Calculated properties

With mBJ, we obtain for Zn$_3$SeTe$_2$ [I$\bar{4}$m2, #119] (ε_[001] = +1.2%, uniaxial) a directional harmonic mean hole mass ⟨1/m$_h$*⟩⁻¹ of 0.328 m_0.
With WC, we obtain for ZrSiC2 [R3m] a directional harmonic mean hole mass ⟨1/m$_h$*⟩⁻¹ of 0.769 m_0.
Calculations on PbCd$_2$Te$_3$ [P3m1, #156] with LAK yield a directional harmonic mean hole mass ⟨1/m$_h$*⟩⁻¹ of 0.638 m_0.
Calculations on LiSrGaP$_2$ [I$\bar{4}$m2, #119] with RPBE yield a directional harmonic mean hole mass ⟨1/m$_h$*⟩⁻¹ of 0.373 m_0.